DFT results

crystal, symmetry, case, theory, remark, result
RuAl, Pm-3m, "in biaxial tension in (110), equal strains in the plane, free along its normal", r2SCAN meta-GGA, "run without spin, though a magnetic state lies lower at the highest stress", mean in-plane true stress (at 0.8% biaxial strain) 3.28 GPa; mean in-plane true stress (at 2% biaxial strain) 7.72 GPa; mean in-plane true stress (at 4% biaxial strain) 14.0 GPa; mean in-plane true stress (at 6% biaxial strain) 18.8 GPa
molybdenum (Mo), Im-3m, "under equibiaxial tensile strain in the (110) plane, relaxed along the normal", DFT (PBEsol), -, mean in-plane true stress (at 0.8% biaxial strain) 3.57 GPa; mean in-plane true stress (at 2% biaxial strain) 8.26 GPa; mean in-plane true stress (at 4% biaxial strain) 14.8 GPa; mean in-plane true stress (at 6% biaxial strain) 19.7 GPa; mean in-plane true stress (at 8% biaxial strain) 22.9 GPa; mean in-plane true stress (at 9% biaxial strain) 23.7 GPa
gallium(III) arsenide (GaAs), F-43m, "under equibiaxial tensile strain in the (110) plane, relaxed along the normal", RPBE, -, mean in-plane true stress (at 0.8% biaxial strain) 0.99 GPa; mean in-plane true stress (at 2% biaxial strain) 2.36 GPa; mean in-plane true stress (at 4% biaxial strain) 4.39 GPa; mean in-plane true stress (at 6% biaxial strain) 6.05 GPa; mean in-plane true stress (at 8% biaxial strain) 7.32 GPa; mean in-plane true stress (at 10% biaxial strain) 8.27 GPa
silicon carbide (SiC), P6_3mc, "4H, equibiaxial tensile strain in the (0001) plane, out-of-plane stress relaxed", r2SCAN meta-GGA, -, mean in-plane true stress (at 0.8% biaxial strain) 4.83 GPa; mean in-plane true stress (at 2% biaxial strain) 11.5 GPa; mean in-plane true stress (at 4% biaxial strain) 21.0 GPa; mean in-plane true stress (at 6% biaxial strain) 28.8 GPa; mean in-plane true stress (at 8% biaxial strain) 35.0 GPa; mean in-plane true stress (at 10% biaxial strain) 39.8 GPa
InP, F-43m, "in biaxial tension in (100), equal strains in the plane, free along its normal", r2SCAN meta-GGA, -, mean in-plane true stress (at 23% biaxial strain) 11.1 GPa; mean in-plane true stress (at 24% biaxial strain) 1.67 GPa
tantalum mononitride (TaN), P-6m2, "WC prototype, isotropic in-plane tensile strain in (11-20), out-of-plane dimension relaxed", DFT (PBEsol), -, mean in-plane true stress (at 0.8% biaxial strain) 6.36 GPa; mean in-plane true stress (at 2% biaxial strain) 15.3 GPa; mean in-plane true stress (at 4% biaxial strain) 28.5 GPa; mean in-plane true stress (at 6% biaxial strain) 39.2 GPa; mean in-plane true stress (at 8% biaxial strain) 47.1 GPa; mean in-plane true stress (at 10% biaxial strain) 52.3 GPa
silicon nitride (Si3N4), P6_3/m, "β-Si3N4 prototype, balanced biaxial tensile strain in (11-20), Poisson relaxation allowed along the normal", DFT (PBEsol), -, mean in-plane true stress (at 12% biaxial strain) 39.4 GPa; mean in-plane true stress (at 14% biaxial strain) 42.8 GPa; mean in-plane true stress (at 16% biaxial strain) 45.6 GPa; mean in-plane true stress (at 16.2% biaxial strain) 45.8 GPa
silicon (Si), Fd-3m, "under equibiaxial tensile strain in the (111) plane, relaxed along the normal", DFT (PBEsol), -, mean in-plane true stress (at 12% biaxial strain) 15.9 GPa; mean in-plane true stress (at 14% biaxial strain) 16.9 GPa; mean in-plane true stress (at 16% biaxial strain) 17.5 GPa; mean in-plane true stress (at 18% biaxial strain) 17.8 GPa; mean in-plane true stress (at 20% biaxial strain) 17.9 GPa; mean in-plane true stress (at 22% biaxial strain) 17.8 GPa
tantalum metal (Ta), Im-3m, "under equibiaxial tensile strain in the (110) plane, relaxed along the normal", RPBE, past the first instability in r2SCAN, mean in-plane true stress (at 8% biaxial strain) 12.5 GPa; mean in-plane true stress (at 10% biaxial strain) 14.2 GPa; mean in-plane true stress (at 12% biaxial strain) 14.9 GPa; mean in-plane true stress (at 13% biaxial strain) 14.8 GPa; mean in-plane true stress (at 14% biaxial strain) 14.3 GPa
cobalt disilicide (CoSi2), Fm-3m, "CaF2-type, (111) biaxial tension, equal in-plane strains, zero out-of-plane normal stress", r2SCAN meta-GGA, past the first instability in r2SCAN, mean in-plane true stress (at 6% biaxial strain) 19.2 GPa; mean in-plane true stress (at 8% biaxial strain) 23.6 GPa; mean in-plane true stress (at 10% biaxial strain) 26.8 GPa; mean in-plane true stress (at 12% biaxial strain) 29.5 GPa; mean in-plane true stress (at 14% biaxial strain) 31.6 GPa; mean in-plane true stress (at 16% biaxial strain) 32.8 GPa
gallia (Ga2O3), C2/m, "β-Ga2O3 structure type with b < c < a and β = 104°, under (100) biaxial tension, equal in-plane strains, zero out-of-plane normal stress", RPBE, past the first instability in r2SCAN, mean in-plane true stress (at 6.8% biaxial strain) 9.83 GPa; mean in-plane true stress (at 7.4% biaxial strain) 9.77 GPa; mean in-plane true stress (at 8% biaxial strain) 9.09 GPa
tungsten disilicide (WSi2), I4/mmm, "C11b-type, under equal biaxial tensile strains in (001), zero stress normal to the plane", DFT (PBEsol), -, mean in-plane true stress (at 0.8% biaxial strain) 4.14 GPa; mean in-plane true stress (at 2% biaxial strain) 9.83 GPa; mean in-plane true stress (at 4% biaxial strain) 18.0 GPa; mean in-plane true stress (at 6% biaxial strain) 24.7 GPa; mean in-plane true stress (at 8% biaxial strain) 29.9 GPa; mean in-plane true stress (at 10% biaxial strain) 33.8 GPa
hafnium dioxide (HfO2), P2_1/c, "monoclinic baddeleyite, a < b < c, β = 100°, under (001) biaxial tension with equal in-plane strains and zero out-of-plane normal stress", r2SCAN meta-GGA, -, mean in-plane true stress (at 0.8% biaxial strain) 3.52 GPa; mean in-plane true stress (at 2% biaxial strain) 8.51 GPa; mean in-plane true stress (at 4% biaxial strain) 15.9 GPa; mean in-plane true stress (at 5% biaxial strain) 18.7 GPa; mean in-plane true stress (at 5.5% biaxial strain) 20.0 GPa; mean in-plane true stress (at 5.7% biaxial strain) 20.2 GPa
tungsten (W), Im-3m, "under equibiaxial tensile strain in the (111) plane, relaxed along the normal", RPBE, past the first instability in r2SCAN, mean in-plane true stress (at 12% biaxial strain) 41.7 GPa; mean in-plane true stress (at 14% biaxial strain) 44.4 GPa; mean in-plane true stress (at 16% biaxial strain) 46.2 GPa; mean in-plane true stress (at 18% biaxial strain) 47.1 GPa; mean in-plane true stress (at 20% biaxial strain) 47.2 GPa; mean in-plane true stress (at 22% biaxial strain) 46.6 GPa
nickel monosilicide (NiSi), Pnma, "structure type MnP, b < a < c, biaxial tension with ε_xx = ε_yy and σ_zz = 0, z ⊥ (001)", DFT (PBEsol), "not well converged with the k-mesh, so an early peak may not be real", mean in-plane true stress (at 0.8% biaxial strain) 2.44 GPa; mean in-plane true stress (at 2% biaxial strain) 5.58 GPa; mean in-plane true stress (at 4% biaxial strain) 9.53 GPa; mean in-plane true stress (at 6% biaxial strain) 11.4 GPa; mean in-plane true stress (at 8% biaxial strain) 13.7 GPa; mean in-plane true stress (at 9% biaxial strain) 14.0 GPa
titanium disilicide (TiSi2), Fddd, "C54 structure, axes b < a < c, in biaxial tension in (001), equal strains in the plane, free along its normal", RPBE, -, mean in-plane true stress (at 0.8% biaxial strain) 2.42 GPa; mean in-plane true stress (at 2% biaxial strain) 5.63 GPa; mean in-plane true stress (at 4% biaxial strain) 9.91 GPa; mean in-plane true stress (at 6% biaxial strain) 13.0 GPa; mean in-plane true stress (at 8% biaxial strain) 15.2 GPa; mean in-plane true stress (at 10% biaxial strain) 16.9 GPa